First-principles data

Formula & System & Theory & Remark & Result \\
\hline
aqueous cleavage of the B-O bond of B(OH)2-OPO(OH)2 (a cluster model of borophosphosilicate glass) by acid hydrolysis with H3O⁺ & 3 added explicit waters, c(etchant) = 1 mol/L, along the associative path & r²SCAN-D4/SMD//B3LYP-D4 & this method missed its lab check; probably too high, as the hydronium must stay beside the bond & G(reactant complex) − G(separated reactants) at 25 °C 2.7 kJ/mol; Gibbs free energy change at 25 °C from the separated reactants to transition state 1 (B-O bond-forming step) 35.6 kJ/mol; ΔG(INT1, adduct) at 25 °C relative to separated reactants 24.6 kJ/mol; G(INT2, adduct) − G(separated reactants) at 25 °C 28.0 kJ/mol; relative Gibbs energy of TS3 (B-O scission, 25 °C, separated reactants = 0) 37.2 kJ/mol; ΔG(separated reactants → product complex) at 25 °C -4.5 kJ/mol \\
NH₂/NH-terminated amorphous Si₃N₄ (4.3 NH₂/nm², 4.3 NH/nm²) & reaction [C5H7O2]* + Hf(OiPr)4 → OiPr* + [C5H7O2]Hf(OiPr)3 (Hf(OiPr)4 = tetraisopropoxohafnium) at a full inhibitor layer of acetylacetone (enol) (bound by Hacac + NH2* → C5H7O2* + NH3; 3.4 per nm²), less one molecule per cell,, cell footprint 1.16 nm², gas pressure set to 10 Pa & transition-state theory on rev-vdW-DF2//r²SCAN+rVV10 & not checked against measurements; crowded by its periodic images; its edge-sharing tetrahedra may be unusually reactive; one patch of a glass that a learned potential made; the slab has a lower form; with estimated vibrations & log10 of the surface reaction rate constant relative to the adsorbed state, k in s⁻¹, T = 250 °C -16.3 \\
one Ag atom on free-standing monolayer 1H-MoSe2 with one Mo vacancy & where it lands & r²SCAN+rVV10 & - & Bader partial charge of silver 0.35 e; m_Hirshfeld(Ag) 0.26 μB; total magnetization 3 μB; d_min(Ag–Se) 2.59 Å; d_min(Ag–Mo) 3.18 Å \\
orthorhombic calcium stannate & - & r²SCAN+rVV10 with PBEsol's Born charges and ε∞ & - & static dielectric constant ε_0 (at 0 K) 16.2 \\
Mo-site Ge in free-standing 2H-MoS₂ single layer & - & HSE06 & such sites, shapes and spins missed their lab check & Bader net charge on germanium in charge state -1 1.41 e; overall spin moment when the charge is -2 0.0 μB; d_NN(Ge–S), q = -2 2.39 Å; Bader net charge on germanium in charge state -2 1.44 e \\
surface reaction CH₂CH(ads) + O(ads) → CH₂C(ads) + OH(ads) on Rh(111) & - & rev-vdW-DF2 & this method missed its lab check & activation energy relative to the separately adsorbed reactants 1.12 eV \\
bare TiN(100) slab & reaction Ru(EtCp)(dmpd) → Ru(dmpd)* + EtCp* (Ru(EtCp)(dmpd) = (2,4-dimethylpentadienyl)(ethylcyclopentadienyl)ruthenium) at a full inhibitor layer of ethanol (bound by EtOH → C2H5O* + ½ H2; 6.7 per nm²), slab cell with a surface area of 1.78 nm² & r²SCAN+rVV10 & not checked against measurements; a surface atom is drawn up, over an unknown barrier; from a constrained structure, not a true saddle & energy of the transition state with respect to the separated reactants 5.80 eV; ΔE‡ (from the adsorbed state) 6.34 eV; transition-state destabilization by the inhibitor (positive if raised), inhibited minus uninhibited surface at their respective best sites 5.53 eV \\
a-HfO₂ and a-SiO₂ between two TiN(001) electrodes (+1.7 O/nm²) & Ti atom (bonded to 1 O at 2.02 Å and 5 N at 2.03 to 2.22 Å; bonded to the added O; in the electrode's outer plane against the amorphous HfO2) at interstitial O (2.0 Å into the amorphous HfO2 from the electrode's outer plane) in a stack & LAK ΔSCF on r²SCAN geometries & atoms' shifts narrowly missed their lab check; one small model of the interface; includes a wider rearrangement of the stack; atoms move off their sites & ΔE_B(Ti 2p) relative to the same atom in the defect-free system 0.56 eV \\